DFT results

r²SCAN gives LaScSi in I4/mmm, #139 a theoretical density of 4.57 g/cm3, an E_compound − E_competing phases of -30 meV/atom, an E_coh of 4.91 eV per atom and a Fermi-level density of states of 0.55 per eV per atom.

In the lab, GaHO2 (orthorhombic, Pnma) shows a density of 5.2 g/cm³. r²SCAN predicts that GaHO2 in P2_1/c, #14 has a theoretical density of 5.52 g/cm3, an E_compound − E_competing phases of 30 meV/atom and an E_coh of 4.41 eV per atom.

r²SCAN predicts that HeTi8 in P3m1 (no spin) has a theoretical density of 4.38 g/cm3, an E_coh of 3.87 eV per atom and a Fermi-level density of states of 0.761 per eV per atom.

PBE gives KTiO2 in R-3m a theoretical density of 3.85 g/cm3, an E_compound − E_competing phases of 144 meV/atom, an E_coh of 5.41 eV per atom and a Fermi-level density of states of 0.32 per eV per atom.

Experiment gives FNdS (P4/nmm) a density of 6.1 g/cm³ (tetragonal PbFCl type, 298 K, directly measured, not X-ray). r²SCAN predicts that PbFCl-type FNdS has a theoretical density of 6.00 g/cm3 and an E_compound − E_competing phases of -55 meV/atom.

As measured, FHoO (phase not stated) has a density of 8.4 g/cm³. r²SCAN gives FHoO in P-43m, #215 a theoretical density of 8.53 g/cm3 and an E_compound − E_competing phases of 24 meV/atom.

In the lab, Gd2Mo3O12 (phase not stated) shows a density of 4.58 g/cm³ (single crystal). r²SCAN gives orthorhombic Gd2Mo3O12 a theoretical density of 4.53 g/cm3, an E_compound − E_competing phases of 9 meV/atom and an E_coh of 6.16 eV per atom.

r2SCAN+rVV10 predicts that MgAgAs-type AuLuSn has a theoretical density of 11.48 g/cm3, an E_compound − E_competing phases of -151 meV/atom and an E_coh of 4.85 eV per atom.

r²SCAN predicts that AcCuSe2 in Pnma, #62 has a theoretical density of 7.31 g/cm3, an E_compound − E_competing phases of 4 meV/atom and an E_coh of 4.68 eV per atom.

When CsCu2I3 (Cmcm) is measured, the density is 5.01 g/cm³ (single crystal). r2SCAN+rVV10 predicts that CsCu2I3 in Cmcm has a theoretical density of 5.23 g/cm3, an E_compound − E_competing phases of 6 meV/atom and an E_coh of 2.96 eV per atom.

r²SCAN predicts that cubic double perovskite Ba2O6UZn has a theoretical density of 7.56 g/cm3, an E_compound − E_competing phases of 5 meV/atom and an E_coh of 5.83 eV per atom.

r²SCAN gives MgNdSbSn in P4/nmm, #129 a theoretical density of 6.32 g/cm3, an E_compound − E_competing phases of 75 meV/atom and a Fermi-level density of states of 0.23 per eV per atom.

r²SCAN gives AgBaPdSr in Pmmn, #59 a theoretical density of 5.74 g/cm3, an E_compound − E_competing phases of 12 meV/atom, an E_coh of 3.13 eV per atom and a Fermi-level density of states of 0.60 per eV per atom.

r2SCAN+rVV10 predicts that GeO6WZn in P312, #149 has a theoretical density of 7.77 g/cm3, an E_compound − E_competing phases of 110 meV/atom and an E_coh of 5.45 eV per atom.

Experiment gives Mg3O8V2 (orthorhombic, Cmce) a density of 3.473 g/cm³ (calculated crystallographic density). r²SCAN gives Mg3O8V2 in R-3m, #166 a theoretical density of 3.53 g/cm3, an E_compound − E_competing phases of 19 meV/atom and an E_coh of 5.68 eV per atom.

r²SCAN gives Hf3Ta in Fm-3m, #225 a theoretical density of 14.07 g/cm3, an E_compound − E_competing phases of 198 meV/atom, an E_coh of 6.60 eV per atom and a Fermi-level density of states of 1.31 per eV per atom.

PBEsol gives LaRh in P6_3/mmc, #194 a theoretical density of 8.41 g/cm3 and a Fermi-level density of states of 0.32 per eV per atom.

r²SCAN predicts that Th2Ir4B4C2H in C2, #5 (non-spin-polarized) has a theoretical density of 13.66 g/cm3, an E_coh of 6.96 eV per atom and a Fermi-level density of states of 0.34 per eV per atom.

In the lab, AlBMo (Cmcm) shows a density of 6.373 g/cm³. PBE gives AlBMo in Cmcm, #63 a theoretical density of 6.02 g/cm3, an E_compound − E_competing phases of 393 meV/atom, an E_coh of 5.39 eV per atom and a Fermi-level density of states of 0.29 per eV per atom.

Experimentally, GeO4Zn2 (R-3) has a density of 4.823 g/cm³. r²SCAN predicts that cubic spinel GeO4Zn2 has a theoretical density of 6.15 g/cm3, an E_compound − E_competing phases of 44 meV/atom and an E_coh of 4.31 eV per atom.

r²SCAN gives Ni4Sb3Te3 in Pm a theoretical density of 7.54 g/cm3, an E_compound − E_competing phases of 32 meV/atom, an E_coh of 3.53 eV per atom and a Fermi-level density of states of 0.49 per eV per atom.

r²SCAN predicts that Ge4Rh4Sr in I4/m, #87 (non-spin-polarized) has a theoretical density of 7.89 g/cm3, an E_coh of 4.90 eV per atom and a Fermi-level density of states of 0.317 per eV per atom.

r2SCAN+rVV10 predicts that Pd2Ag3Au4 in C2/m has a theoretical density of 14.80 g/cm3, an E_compound − E_competing phases of 34 meV/atom, an E_coh of 3.82 eV per atom and a Fermi-level density of states of 0.32 per eV per atom.

PBE predicts that Ba7Bi3O2 in I4/mmm, #139 has a theoretical density of 6.20 g/cm3, an E_compound − E_competing phases of 22 meV/atom, an E_coh of 3.72 eV per atom and a Fermi-level density of states of 0.43 per eV per atom.

Experiment gives Li2ZnSb (F-43m) a density of 4.93 g/cm³ (CuHg2Ti type, Zn/Li disordered on two sites, X-ray diffraction). r²SCAN gives Li2ZnSb in F-43m a theoretical density of 4.45 g/cm3, an E_compound − E_competing phases of 297 meV/atom, an E_coh of 2.04 eV per atom and a Fermi-level density of states of 0.70 per eV per atom.

r²SCAN gives Al6Cu3Ni2 in P-3m1, #164 a theoretical density of 5.38 g/cm3, an E_compound − E_competing phases of 20 meV/atom, an E_coh of 4.27 eV per atom and a Fermi-level density of states of 0.27 per eV per atom.

r²SCAN predicts that CsNaMoO4 in I-4 has a theoretical density of 3.36 g/cm3, an E_compound − E_competing phases of 31 meV/atom and an E_coh of 4.91 eV per atom.

r²SCAN gives B5CNa in P4mm, #99 a theoretical density of 2.21 g/cm3, an E_compound − E_competing phases of 10 meV/atom and an E_coh of 5.85 eV per atom.

r²SCAN predicts that B4HMo8 in P-42m, #111 has a theoretical density of 9.09 g/cm3, an E_coh of 5.81 eV per atom and a Fermi-level density of states of 0.608 per eV per atom.

r2SCAN+rVV10 gives Cl3HgTl in Pnma, #62 a theoretical density of 6.34 g/cm3, an E_compound − E_competing phases of -15 meV/atom and an E_coh of 2.43 eV per atom.

r²SCAN gives BrK3O in Pm-3m, #221 a theoretical density of 2.53 g/cm3, an E_compound − E_competing phases of 2 meV/atom and an E_coh of 2.85 eV per atom.

r²SCAN gives Ga3Hf5Si in P6_3/mcm, #193 a theoretical density of 11.23 g/cm3, an E_coh of 5.57 eV per atom and a Fermi-level density of states of 0.61 per eV per atom.